Calculated properties

compound  space group  case  method  remark  result
complexation equilibrium [Pd(H2O)4]²⁺ + C5H7O2⁻ ⇌ [Pd(C5H7O2)(H2O)2]⁺ + 2 H2O in water  -  ligand, in any protonation state: acetylacetonate  ωB97M-V/SMD//B3LYP-D4 with no outer waters  this method missed its lab check; the method's mean absolute error on like measurements is 8.1 log units; a structure keeps a stray imaginary mode  log10 of the binding constant at 25 °C 27.2; standard Gibbs energy of reaction at 25 °C -155.1 kJ/mol
oxygen vacancy with incorporated nitrogen near the interface between amorphous SiO2 and the amorphous InGaZnO4 beneath it  -  0.8 Å into the amorphous InGaZnO4 from interface 1  HSE06  one site in one model  net spin moment (charge state 0) 1 μB; length of the N atom's shortest bond, to Si (charge state 0) 1.781 Å; intrinsic atomic orbital (IAO) charge of the N atom (charge state 0) -0.68 e; largest Hirshfeld spin of one atom, on N (charge state 0) 0.79 μB
m-HfO2 (space group P21/c) with substitutional Gd at 12.5% and Si at 6.25% of cation sites plus charge-compensating vacancies at 3.12% of O sites  -  stress-free, one quasi-random Hf26Gd4Si2O62 cell  r2SCAN+rVV10  not checked against measurements  shortest edge of the pseudocubic cell 5.190 Å; middle edge of the pseudocubic cell 5.204 Å; longest edge of the pseudocubic cell 5.318 Å
the aqueous cleavage of the Ge-Ge bond of GeH(GeH3)(OH)-GeH3 (a cluster model of germanium) by F⁻  -  3 further explicit waters, etchant at 1 mol/L, direct path with no adduct  PBE0-D3(BJ)/SMD//B3LYP-D4  this method missed its lab check; ωB97M-V's barriers for Ge and SiGe are far above those from measured etch rates  Gibbs energy barrier at 25 °C (largest rise from the reactants or any minimum reached first) 124.6 kJ/mol; log10 of the Eyring rate per bond in s⁻¹ (25 °C, 1 mol/L of etchant) -9.0
N2-for-Se substitution in a suspended 2H-WSe2 monolayer  -  -  HSE06  a charge is only barely stable  most stable charge with Fermi level in mid gap 0.00 e; highest stable charge 1 e; lowest stable charge -1 e
amorphous In-Zn oxide (In:Zn = 1:1)  -  In atom (bonded to 5 O at 2.09 to 2.22 Å), defect-free, quenched sample 1  LAK on r2SCAN geometries  such values missed their lab check, which had only other elements; a learned potential made the glass; the sign means little, as η is near 1  quadrupole coupling C_Q of ¹¹⁵In -177 MHz
gaseous AlCl(NH2)2  -  name: diamidochloroaluminium  ωB97M-V//ωB97X-D3(BJ)  the ion is at best metastable  root-mean-square radius of the extra electron's orbital in the relaxed anion 2.3 Å
interstitial O2 molecule in 5:1:6 amorphous In-Ga-Zn oxide (ratio In:Ga:Zn)  -  at a site beside a void where it rests at charge 0 as a triplet O2 molecule, with O bonded to Zn at 2.33 Å, and O bonded to In at 2.56 Å  DD-PBE0  a learned potential made the glass; not checked against measurements, and a related check on crystals missed; one site in one model; includes a lasting rearrangement of the glass  effective correlation energy U 0.45 eV
a shorted capacitor of polar (Pca21) Hf0.5Zr0.5O2 (001) between CoAl(110) electrodes  -  8 cation planes thick, ordered alloy, CsCl-type CoAl strained to fit the film, abrupt single-domain model, polarization counted from cubic fluorite, polarized from bottom to top, with one O moved from the film's outermost layer into the electrode at the top interface, one per 79 Å², neutral cell, planes counted from the interface that the polarization points away from  r2SCAN+rVV10  not checked against measurements; the electrode is strained by up to 6.9%  defect-induced band shift relative to the Fermi level in cation plane 7 -0.44 eV; defect-induced band shift relative to the Fermi level in cation plane 8 -0.19 eV
Si(100)-(2×1) with one NH2 and one H coadsorbed on each dimer in a non-alternating arrangement along the row  -  Cl atom (bonded to B; one of 3 alike) of intact adsorbed BCl3, coverage 0.85 per nm²  HSE06 ΔSCF on r2SCAN+rVV10 geometries  not checked against measurements  core-level Cl 2p3/2 binding-energy shift (relative to Cl bonded to B in gaseous BCl3) -3.44 eV
amorphous phase of Ru65P35  -  melt-quenched  PBEsol  a learned potential made the glass  density 9.38 g/cm³
SiH3Cl(ads) → SiH3(ads) + Cl(ads) on Si-terminated NbSi2(10-12)  -  -  RPBE//rev-vdW-DF2  not checked against measurements  reaction energy (each species adsorbed separately) -0.53 eV
monoclinic zirconium dioxide  -  Cl substitutional on O, charge +2, spin 1/2, on the O site with 3 Zr at a mean 2.09 Å, about C1 symmetry, nucleus: Zr with 6 O at 2.02 to 2.33 Å and 1 Cl at 2.45 Å, 2.33 Å from the atom with the most spin  PBEsol on HSE06 geometries  this charge is never the stable one  net spin on the atom (in its Voronoi cell) -0.002 electrons
freestanding rutile-type TiO2 (P42/mnm) nanosheet with (110) faces and a thickness of 4 cation layers  -  2×1 cell, with 4 HF taken up on each face per 38 Å² cell  LDA on r2SCAN+rVV10 geometries  not checked against measurements  surface energy (mean of both faces, relative to the crystal and free HF at 0 K) -1.27 J/m2; energy change from the bare film (per HF taken up, negative if favorable) -1.218 eV
CaIr3Si7  R-3c  r2SCAN structure  r2SCAN  -  product ρλ of resistivity and mean free path (constant mean free path, along a) 26.7 ×10⁻¹⁶ Ω m²; product ρλ of resistivity and mean free path (constant mean free path, along c) 49.0 ×10⁻¹⁶ Ω m²; product ρλ of resistivity and mean free path (constant mean free path, from the conductivity's mean over directions) 31.5 ×10⁻¹⁶ Ω m²
gas-phase ion-pair formation e⁻ + Zr(OtBu)2 → Zr(OtBu)⁺ + OtBu⁻ + e⁻  -  -  PBE0-D3(BJ)//ωB97X-D3(BJ)  not checked against measurements  thermochemical threshold energy at 0 K 8.95 eV
amorphous InGaZnO4 (cooled at 3 K/ps)  -  Zn atom (bonded to 4 O; 3.77 Å from the defect) at interstitial H (charge -1; as H on metal; nearest metals Ga at 1.6 Å, In at 2.1 Å, Zn at 2.6 Å, Zn at 3.2 Å and Zn at 3.3 Å)  LAK on r2SCAN geometries  such values missed their lab check; a learned potential made the glass; usually not the lowest form at this charge; includes a lasting rearrangement of the glass  quadrupole coupling C_Q of ⁶⁷Zn 31.8 MHz
wurtzite GaN with Ca on 8.33% of the cation sites and Zr on 8.33% of the cation sites  -  stress-free, one quasi-random Ga40Ca4Zr4N48 cell  HSE06  the same calculation in r2SCAN+rVV10 missed its lab check  optical permittivity perpendicular to c 5.34; optical permittivity along c 5.49
the aqueous cleavage of the Si-C bond of Si(CH2SiH3)(OH)2-CH2SiH3 (a cluster model of SiC or SiCO) by water (helped by H2PO4⁻)  -  3 further explicit waters, etchant at 1 mol/L, an alternative to the lowest path found, direct path with no adduct  r2SCAN-D4/SMD//B3LYP-D4  this method missed its lab check  Gibbs energy barrier at 25 °C (largest rise from the reactants or any minimum reached first) 145.0 kJ/mol
amorphous MgSiO3  -  reaction Si-O + H2O → Si-OH + H-O of one molecule with one Si-O bond, at one 1.62 Å bond picked as typical, with the attacked Si bonded to 4 O, and the leaving O to 2 Si at an angle of 122° to the bond  r2SCAN+rVV10  barely checked against measurements; a learned potential made the glass; other bonds change too; probably about 0.2 eV too low, to judge by coupled cluster on molecules; the search is unsure in glasses with a metal; the highest of 2 saddles; the attacked bond doesn't fully break  transition-state energy (relative to the free gas and the empty glass) 0.78 eV
C interstitial at SiO2/4H-SiC interfaces on the two polar faces  -  2.2 Å into the amorphous SiO2 from interface 2, the C face, (000-1), of 4H-SiC against SiO2, bonded to 2 O + 1 Si at charge +2, bonded to 1 O + 2 Si at charge -2  HSE06  one site in one model  net spin moment (charge state +1) 1 μB; length of the C atom's shortest bond, to O (charge state +1) 1.164 Å; intrinsic atomic orbital (IAO) charge of the C atom (charge state +1) -0.01 e; largest Hirshfeld spin of one atom, on O (charge state +1) 0.37 μB
bare Mo(110) slab  -  reaction HfCp(NMe2)3 → Hf(C5H5)(NMe2)2* + NMe2* (HfCp(NMe2)3 = (cyclopentadienyl)tris(dimethylamido)hafnium), 1.12 nm² cell  RPBE//r2SCAN+rVV10  not checked against measurements  reaction energy (from the separated reactants to the adsorbed products, with the surface annealed) 0.11 eV
borophosphosilicate glass (Si28B6P4O75, B:P:Si = 3:2:14)  -  reaction B-O + HF → B-F + H-O of one molecule with one B-O bond, at one 1.35 Å bond picked as typical, with the attacked B bonded to 3 O, and the leaving O to 1 B and 1 Si at an angle of 142° to the bond  PBE0-D3(BJ) on r2SCAN+rVV10 geometries  the same calculation in r2SCAN+rVV10 missed its lab check on reaction energies; the glass is a bond-switching model  reaction energy (from the free gas and the empty glass, negative if favourable) -0.25 eV
aqueous conversion of [Sb(C2H4NO2)(OH)2(H2O)] (roughly square pyramidal, singlet, ligand bound by 1 amine N and 1 carboxyl O) to [Sb(C2H5NO2)(OH)3] (seesaw, singlet, ligand bound by 1 carboxyl O, protonated at amine N)  -  balanced by liquid water; ligand, in any protonation state: glycinate  ωB97M-V/SMD//B3LYP-D4 with no outer waters  not checked against measurements  standard Gibbs energy change at 25 °C -5.7 kJ/mol
hydroxylated m-HfO2(-111) with 2.3 terminal and 2.3 bridging OH groups per nm²  -  band of the rock of CH3 bonded to N (the 2nd highest in wavenumber of 3 such; one mode per cell) at the reacting site after the step O-H* + SiMe2(NMe2)2 → O-SiMe2(NMe2)* + HNMe2, 1.3 nm² cell  r2SCAN+rVV10  such values missed their lab check in r2SCAN+rVV10; the product may have lower forms  harmonic wavenumber 1186 cm-1; harmonic wavenumber with D in place of H 970 cm-1
gold (Au)  Fm-3m  hop of a single Sb impurity into an adjacent Au vacancy, 2.92 Å jump with fractional vector 0, 0.5, 0.5  PBEsol + a wind-force scattering model  the same calculation in r2SCAN missed its lab check  electron-wind coefficient K, the wind's effective charge times the resistivity (negative if pushed along the electron flow) (current along the jump) -447 μΩ cm
zinc–lead neutral-atom pair in isolation  -  lowest electronic state found, classical scattering by the repulsive part of the potential, Pb striking Zn at rest, by laboratory energy  scalar-relativistic r2SCAN  not checked against measurements  nuclear stopping cross section (at 417 eV) 731 eV Å²; nuclear stopping cross section (at 1251 eV) 1430 eV Å²; nuclear stopping cross section (at 4169 eV) 2670 eV Å²; nuclear stopping cross section (at 12507 eV) 4440 eV Å²
amorphous In-Ga-Zn oxide (In:Ga:Zn = 1:1:4)  -  O atom (bonded to 1 In, 1 Ga and 1 Zn; 3.32 Å from the defect) at interstitial H (charge -1; as H on metal; nearest metals Ga at 1.6 Å, Zn at 2.6 Å, Zn at 2.9 Å, Zn at 3.0 Å and Zn at 3.0 Å)  r2SCAN  such values missed their lab check; a learned potential made the glass; usually not the lowest form at this charge  quadrupole coupling C_Q of ¹⁷O 5.30 MHz; field-gradient asymmetry η 0.42
reactant complex of the gas-phase abstraction Mo(PhEt)2 + OH → Mo(cyclo[C(CHCH3)CHCHCHCHCH])(PhEt) + H2O  -  doublet; PhEt: ethylbenzene  ωB97X-D3(BJ)  -  C-H distance (bond that the reaction breaks) 1.11 Å; C-H Mayer bond order (bond that the reaction breaks) 0.90; O-H distance (bond that the reaction forms) 2.24 Å; O-H Mayer bond order (bond that the reaction forms) 0.09
β-Si3N4(10-10) (clean starting surface, Cl(ads) surface density 6.0 nm⁻²)  -  reaction Cl(g) → Cl(surface), 1.32 nm² cell  HSE06//r2SCAN+rVV10  not checked against measurements; a rebuilt layer, which a real surface needn't reach  mean reaction energy (from zero up to this coverage) -3.40 eV
Cl-containing symmetric tilt CSL boundary Σ13 (510)[001] in fcc-Cu  -  substituting for Cu, 1.02 solute atoms per nm²  r2SCAN + Landauer transport  this method missed its lab check on pure metals' clean boundaries; may not be converged  specific resistance added to the clean boundary's 0.137 fΩ m²; specific resistance 0.249 fΩ m²; mean electron reflection probability 21.9 %; Landauer conductance per area 0.8814 ×10¹⁵ S/m²
splitting of Ta(CH2)(CH3)2Cl2* into Ta(CH3)2Cl2* and CH2* on the Al3Ta(110) surface with aluminum as the outermost layer  -  -  r2SCAN+rVV10//rev-vdW-DF2  the same calculation in rev-vdW-DF2 missed its lab check  activation barrier from the adsorbed reactant 0.50 eV